DFT results

Calculations on CoSrSi (P4/nmm) with HSE06 yield a bulk modulus B of 42 GPa.
With PBEsol, we obtain for InAuNi2 (P4/mmm) a bulk modulus B of 171 GPa.
Calculations on GaBa2O3Cl (P4/nmm) with PBEsol yield a bulk modulus B of 69 GPa.
Calculations on ZnCu2SiSe2Te2 (Fmm2) with PET-OMAD-S (machine-learned potential) yield a bulk modulus B of 62 GPa.
Calculations on TaWTi2Si4 (Pmm2) with PBEsol yield a bulk modulus B of 177 GPa.
Calculations on Al2GaInAs2Sb2 (P2) with MACE-MPA-0 (machine-learned potential) yield a bulk modulus B of 53 GPa.
Calculations on MgCdGe2Bi4 (I-4) with PET-OMat-S (machine-learned potential) yield a bulk modulus B of 33 GPa.
Calculations on ordered In0.125Ga0.875Sb (R3m) with PBEsol yield a bulk modulus B of 50 GPa.
With PET-OMAD-S (machine-learned potential), we obtain for HfGe3O8 (Cmmm) a bulk modulus B of 220 GPa.
Calculations on MgSiAsP (I212121) with r2SCAN yield a bulk modulus B of 73 GPa.
With PBEsol, we obtain for Al2VHf3C2 (P3m1) a bulk modulus B of 144 GPa.
Calculations on BiMgAu (R-3m) with PET-OMat-S (machine-learned potential) yield a bulk modulus B of 62 GPa.
Calculations on Sn3Ge2SiN8 (R3m) with PET-OMat-S (machine-learned potential) yield a bulk modulus B of 189 GPa.
With PET-MAD-S 1.6+D3(BJ) (machine-learned potential), we obtain for Ba4AsSe2F (P2/m) a bulk modulus B of 35 GPa.
With MACE-MPA-0 (machine-learned potential), we obtain for MoVAs2 (P-3m1) a bulk modulus B of 168 GPa.
Calculations on Al4InPSb4 (I-4) with PBEsol yield a bulk modulus B of 57 GPa.